Simulation summary

* a-HfO2 surface prepared with 6.7 OH per nm² and then dosed to an uptake of 1.7 HF per nm², surface unit cell of 1.20 nm²: HSE06//r2SCAN+rVV10 (remark: a rebuilt layer, which a real surface needn't reach; one patch of a glass that a learned potential made) energy of the slab's highest occupied electronic state, with the vacuum level at zero -6.88 eV, E_LUMO − E_vac of the slab -1.41 eV
* clean (2×2) adatom-reconstructed Si(111) surface, with rest atoms, after uptake of 3.9 H atoms/nm², surface unit cell of 1.53 nm²: r2SCAN+rVV10 (remark: this method missed its lab check on level shifts) energy of the slab's highest occupied electronic state, with the vacuum level at zero -4.78 eV, E_LUMO − E_vac of the slab -3.83 eV
* Ge(111):H (1 H per top Ge), etch step (*Ge)3GeH + H2O(g) + H2O(g) → (*Ge)3Ge(OH) + H2(g) + H2O(g) (H2O replacing H, with a second H2O as the proton's relay), 1.25 nm² supercell: r2SCAN+rVV10 (remark: its k-points omit Γ, so the gap may be too wide) highest occupied level of the slab relative to the vacuum level before reaction -4.69 eV, lowest unoccupied level of the slab relative to the vacuum level before reaction -3.21 eV, highest occupied energy level of the slab relative to vacuum after the reaction step and removal of any gaseous product -4.76 eV
* 2×1-reconstructed Si0.5Ge0.5(100) surface, one H per dimer atom, surface unit cell of 1.23 nm²: HSE06//r2SCAN+rVV10 (remark: one random arrangement of the alloy) energy of the slab's highest occupied electronic state, with the vacuum level at zero -5.24 eV, E_LUMO − E_vac of the slab -3.40 eV